ordered Zr$_{0.5}$Ti$_{0.5}$N in P3m1, #156
functional: r²SCAN
formation energy: -1.93 eV per atom